First-principles data

CrThS3 (Pnma, orthorhombic), double counting: following, kelvin: 600 by PBEsol+DMFT at 600 K, paramagnetic => PM-phase electronic gap within DMFT 0.6 eV, maximum persistent local magnetic moment along one axis in the paramagnetic state (DMFT) 3.8 Bohr magnetons, largest equal-time local moment ⟨m_z²⟩^(1/2) from dynamical mean-field theory (DMFT) 3.97 Bohr magnetons